Task: estimate the PET-MAD-S 1.6 (machine-learned potential) result for the neutral point defect V_{Zr} in ordered Hf0.75Zr0.25N (#123) (32-atom simulation cell, with respect to the elemental phases).
Answer: defect formation enthalpy ΔH_f 2.23 eV

Task: estimate the PET-OMAD-S (machine-learned potential) result for a (11-20)-oriented surface of ordered W0.5Mo0.5N (#187) (film thickness 7.1 Å).
Answer: surface energy γ 2.07 J/m2

Q: What does PBEsol give for HgZnSnSe3S (#1)?
A: The directionally averaged hole effective mass (harmonic mean) is 0.242 m_0 and the mixing energy relative to HgZnSnS4 and HgZnSnSe4 in the I-4 structure is 1.407 meV per atom.

Task: estimate the r2SCAN result for a (110)-oriented surface of NbP (#109) (film thickness 5.9 Å).
Answer: surface energy γ 2.26 J/m2

Task: estimate the PET-MAD-S 1.6+D3(BJ) (machine-learned potential) result for 4H-SnS2 (P63mc).
Answer: cell volume per atom 23.0 Å^3/atom

Task: estimate the r²SCAN+D3(BJ) result for In substituting for Ge (next to 6 Se) in GeSSe (P-3m1) (7.14% In).
Answer: electronic density of states near the Fermi level (within about 0.4 eV) 0.186 states/eV per atom

Task: estimate the PBEsol result for Ag10Cu2Sn3Sb (#6).
Answer: electronic density of states near the Fermi level (within about 0.4 eV) 0.260 states/eV per atom

Q: What does PBEsol give for Zr2PbSiO8 (I-4m2) (remark: doubtful)?
A: The directionally averaged hole effective mass (harmonic mean) is 1.500 m_0.